DFT results

Within EAM (force field), Zr<sub>2</sub>TiNi [P4mm] (remark: doubtful: it relaxed to a cell whose proportions differ from the given one's by over 8%) is found to have a lowest optical phonon at the zone centre (negative if imaginary) of 123.4 cm⁻¹.
Ta<sub>5</sub>Mo [C2/m] was studied in EAM (force field), where its lowest optical phonon at the zone centre (negative if imaginary) equals 83.91 cm⁻¹.